| Formula | Case | Method | Minimum adsorbate–surface C–Mo distance [Å] | Longest intra-adsorbate C-C bond length [Å] |
|---|---|---|---|---|
| ring-C5 adsorbed on Mo(321) | ring-C5: a ring of bare carbon atoms | rev-vdW-DF2 | 2.15 | 1.52 |